DFT results

[HSE06] LaCr₂Si₂C in P4/mmm, no. 123, Mn-for-Cr substitution, 1 of 8 replaced: density of states within about 0.4 eV of the Fermi level = 0.298 states/eV per atom, spin polarisation near the Fermi level = 25.10 %, net spin moment of the cell = 18.55 μB, largest spin moment on one atom = 3.421 μB
[r2SCAN+D3(BJ)] Mg₃Y₄Ga in P4/mmm, no. 123, Ag-for-Mg substitution (next to 6 Mg and 8 Y), 1 of 12 replaced: density of states within about 0.4 eV of the Fermi level = 0.810 states/eV per atom
[HISS] La₂AuGe in P2₁/m, no. 11, neutral Ar interstitial, supercell of 32 atoms: density of states within about 0.4 eV of the Fermi level = 0.684 states/eV per atom
[BEEF-vdW] Y₂ScGa₂ in P4/mbm, no. 127, Sn-for-Ga substitution, 1 of 12 replaced: density of states within about 0.4 eV of the Fermi level = 0.997 states/eV per atom
[LDA] YSc₂O₄ in Cmcm, no. 63: density of states within about 0.4 eV of the Fermi level = 0.258 states/eV per atom
[r2SCAN] Ba6PtSb2 in P31m: density of states within about 0.4 eV of the Fermi level = 0.891 states/eV per atom
[r2SCAN] primitive tetragonal YRh₄B₄: density of states within about 0.4 eV of the Fermi level = 0.392 states/eV per atom
[r2SCAN] Mg12InSn3 in P4/mmm, neutral Mg vacancy (site 5 of 5), 32-atom cell (remark: doubtful): density of states within about 0.4 eV of the Fermi level = 0.335 states/eV per atom
[PBEsol] CaCu₃ in R3̄m, no. 166: density of states within about 0.4 eV of the Fermi level = 0.404 states/eV per atom
[HSE06] TaReSi in P31m, Nb substituting for Ta, 1 in 9 (remark: doubtful: the cells may differ in a second way, such as a distortion that only some of them made, so their differences needn't come from the stated change): density of states within about 0.4 eV of the Fermi level = 0.371 states/eV per atom
[r2SCAN] UNi4In in F-43m, Ge substituting for In, 1 in 4: density of states within about 0.4 eV of the Fermi level = 1.044 states/eV per atom, largest spin moment on one atom = 1.510 μB
[r2SCAN] Fe3B2 in P4/mbm, Co substituting for Fe (4-fold site), 1 in 24: density of states within about 0.4 eV of the Fermi level = 0.409 states/eV per atom, spin polarisation near the Fermi level = -29.81 %, net spin moment of the cell = 56.26 μB, largest spin moment on one atom = 2.734 μB